Simulation summary

r2SCAN gives CdGe2O5 (C2/c) (remark: doubtful) a hole effective mass (harmonic mean over directions) of 3.156 m0.
PBEsol gives Be<sub>4</sub>SO<sub>3</sub> (Cm) a K<sub>0</sub> of 155 GPa.
PBEsol+DMFT predicts that Mn<sub>3</sub>ZnC (Pm-3m) ((110) in-plane biaxial strain of +2.4%) has a max. long-lived d moment (PM state) of 2.992 μB and an instantaneous d-shell moment (maximum over sites) of 3.281 μB.
GAM gives lithium aluminum disulfide (LiAlS<sub>2</sub>) (P-4m2) a static relative permittivity of 7.0.
PBEsol+SOC gives RbY2TlS4 (P-6m2) a hole effective mass (harmonic mean over directions) of 0.837 m0, a Voigt–Reuss–Hill shear modulus of 27.45 GPa, a VRH-averaged elastic modulus E of 69.31 GPa, a c<sub>11</sub> of 86.35 GPa and a c<sub>12</sub> of 30.23 GPa.
HSE12+SOC gives Lu2OSeF2 (R-3m) (-2% biaxial strain in the (11-20) plane) a calculated minimum direct band gap of 4.114 eV.
PET-MAD-S 1.6 (machine-learned potential) predicts that SrLaAu<sub>2</sub>P<sub>2</sub> (P-3m1) has a Voigt–Reuss–Hill shear modulus of 32.42 GPa, a VRH-averaged elastic modulus E of 83.90 GPa, a c<sub>11</sub> of 122.4 GPa, a c<sub>12</sub> of 50.91 GPa, a c<sub>13</sub> of 48.49 GPa and a c<sub>33</sub> of 82.20 GPa.
r2SCAN predicts that Sr<sub>3</sub>CaPb<sub>2</sub>Sn<sub>2</sub>O<sub>12</sub> (P1) has a mean Ca–neighbor distance (8 nearest neighbors) of 2.593 angstrom.